Computed values

compound & space group & system & functional & remark & result \\
\hline
ordered Sn0.1Si0.4Ge0.5 & I-4m2, tetragonal & +1% uniaxial strain along [110] & PBEsol & - & strain energy per atom 0.648 meV/atom; tension-positive uniaxial stress 0.977 GPa \\
ordered WS0.5Se1.5 & - & freestanding sheet, +1% biaxial strain in its plane & PET-OMat-S (machine-learned potential) & - & strain energy per atom 2.423 meV/atom; average in-plane stress σ2D (+ tensile, − compressive) 1.179 N/m \\
ordered CuIn0.5Ga0.5O2 & P-3m1, trigonal & +1% uniaxial strain along [0001] & PBEsol & - & strain energy per atom 1.211 meV/atom; tension-positive uniaxial stress 3.231 GPa \\
ordered HfGe0.5Si0.5O4 & I-4, tetragonal & -3% uniaxial strain along [100] & MACE-MPA-0 (machine-learned potential) & - & strain energy per atom 8.890 meV/atom; tension-positive uniaxial stress -9.038 GPa \\
ordered Ta0.5Nb0.5P & Pmm2, orthorhombic & -2% uniaxial strain along [010] & MACE-MPA-0 (machine-learned potential) & - & strain energy per atom 5.982 meV/atom; tension-positive uniaxial stress -6.214 GPa \\
MoSSe & - & sheet, -1% biaxial strain in its plane & GFN1-xTB (tight binding) & - & strain energy per atom 2.010 meV/atom; average in-plane stress σ2D (+ tensile, − compressive) -1.038 N/m \\
scandium indium nitride Sc5InN6 & C2/m, monoclinic & +1.6% biaxial strain in the (001) plane, other dimensions held & PBE & - & strain energy per atom 7.935 meV/atom; average of the two in-plane principal stresses (tension taken as positive) 6.724 GPa \\
ordered Cd0.5Hg0.5S & R3m, rhombohedral & +1.2% biaxial strain in the (0001) plane & r2SCAN & - & strain energy per atom 2.041 meV/atom; average of the two in-plane principal stresses (tension taken as positive) 1.155 GPa \\
coesite (silica) & - & -3% biaxial strain in the (001) plane & non-SCC DFTB (tight binding) & - & strain energy per atom 11.30 meV/atom; average of the two in-plane principal stresses (tension taken as positive) -5.651 GPa \\
Ag3Cu3Sn2 intermetallic & Pm, monoclinic & +3% uniaxial strain along [100] & PET-OMAD-S (machine-learned potential) & - & strain energy per atom 2.503 meV/atom; tension-positive uniaxial stress 1.710 GPa \\
NiGaZn2 intermetallic & P4/mmm, tetragonal & +1% biaxial strain in the (001) plane & PET-OMAD-S (machine-learned potential) & - & strain energy per atom 1.019 meV/atom; average of the two in-plane principal stresses (tension taken as positive) 1.164 GPa \\
bismuth aluminum oxide BiAlO3 & R3m, rhombohedral & -1% biaxial strain in the (0001) plane & PET-MAD-S 1.6 (machine-learned potential) & - & strain energy per atom 2.708 meV/atom; average of the two in-plane principal stresses (tension taken as positive) -3.990 GPa \\
Cd3ZnTe2Se2 & Cmm2 & +0.5% biaxial strain in the (010) plane & Stillinger-Weber (force field) & - & strain energy per atom 0.429 meV/atom; average of the two in-plane principal stresses (tension taken as positive) 0.468 GPa \\
LuInTa2O8 & P2 & +3% biaxial strain in the (001) plane, other dimensions held & PBEsol & - & strain energy per atom 23.39 meV/atom; average of the two in-plane principal stresses (tension taken as positive) 10.04 GPa \\
RbAu3PI & P3m1 & +1.5% shear strain between [11-20] and [0001] & LDA & doubtful: it relaxed to a cell whose proportions differ from the given one's by over 8% & strain energy per atom 0.281 meV/atom; shearing stress 0.223 GPa \\
sulfur (S) & P3_221, trigonal & +1.5% biaxial strain in the (0001) plane & PBEsol+D3 & - & strain energy per atom 1.117 meV/atom; average of the two in-plane principal stresses (tension taken as positive) 0.515 GPa \\
ordered Hf0.25Ti0.75Si2 & Amm2, orthorhombic & -3% biaxial strain in the (100) plane, other dimensions held & PET-OMat-S (machine-learned potential) & - & strain energy per atom 25.72 meV/atom; average of the two in-plane principal stresses (tension taken as positive) -9.847 GPa \\
zirconium tungsten nitride ZrWN2 & P-6, hexagonal & -0.5% biaxial strain in the (10-10) plane & MACE-MPA-0 (machine-learned potential) & - & strain energy per atom -2.328 meV/atom; average of the two in-plane principal stresses (tension taken as positive) 1.204 GPa \\
cobalt nickel silicide CoNi2Si6 & Immm, orthorhombic & +1% uniaxial strain along [010] & PET-MAD-S 1.6 (machine-learned potential) & - & strain energy per atom 0.704 meV/atom; tension-positive uniaxial stress 1.753 GPa \\
Nb3W4 intermetallic & Cm, monoclinic & +4.5% shear strain between [010] and [001] & optB88-vdW & - & strain energy per atom 11.87 meV/atom; shearing stress 4.880 GPa \\
TaWCo3Cu & R3m & +1% biaxial strain in the (0001) plane, other dimensions held & MACE-MPA-0 (machine-learned potential) & - & strain energy per atom 4.217 meV/atom; average of the two in-plane principal stresses (tension taken as positive) 5.141 GPa \\
hafnium zirconium titanium selenide HfZrTiSe6 & - & freestanding sheet, -1.2% biaxial strain in its plane & PET-OMAD-S (machine-learned potential) & - & strain energy per atom 2.388 meV/atom; average in-plane stress σ2D (+ tensile, − compressive) -0.853 N/m \\
Sn2CSiO8 & C2 & +3% biaxial strain in the (100) plane, other dimensions held & PET-OMat-S (machine-learned potential) & - & strain energy per atom 4.253 meV/atom; average of the two in-plane principal stresses (tension taken as positive) 1.532 GPa \\
Ca2SrP2O8 & R-3m & +2.4% uniaxial strain along [0001] & r2SCAN & - & strain energy per atom 3.545 meV/atom; tension-positive uniaxial stress 4.234 GPa \\
ordered Zr0.25Hf0.5Ti0.25S2 & C222, orthorhombic & +1% uniaxial strain along [001] & PET-OMAD-S (machine-learned potential) & - & strain energy per atom 0.643 meV/atom; tension-positive uniaxial stress 0.922 GPa \\
ScGa2AlO6 & R3 & -1.5% biaxial strain in the (0001) plane & PBE & doubtful & strain energy per atom 6.599 meV/atom \\
In3AlSb3As & Pmmm & +0.8% uniaxial strain along [100] & SevenNet-0 (machine-learned potential) & - & strain energy per atom 0.227 meV/atom; tension-positive uniaxial stress 0.350 GPa \\
KBi2 intermetallic & Fd-3m, cubic & +2.4% biaxial strain in the (001) plane & PBEsol & doubtful: the k-mesh, or the interpolation on it, may be too coarse & strain energy per atom 1.180 meV/atom; average of the two in-plane principal stresses (tension taken as positive) 0.544 GPa \\
A15 triniobium aluminide & Pm-3n, cubic & -0.5% biaxial strain in the (110) plane & PBEsol & doubtful & strain energy per atom -1.357 meV/atom \\
tantalum tungsten carbide Ta5WC6 & Cmmm, orthorhombic & -1.5% uniaxial strain along [001] & PBE & doubtful & strain energy per atom 6.722 meV/atom \\
ZnCd2Hg3S3Te3 & Cm, monoclinic & -0.5% biaxial strain in the (001) plane & r2SCAN & - & strain energy per atom 0.393 meV/atom; average of the two in-plane principal stresses (tension taken as positive) -0.430 GPa \\
MnFeNi2P2 & Pmn21 & +2% biaxial strain in the (001) plane & PET-OMat-S (machine-learned potential) & - & strain energy per atom 7.080 meV/atom; average of the two in-plane principal stresses (tension taken as positive) 4.905 GPa \\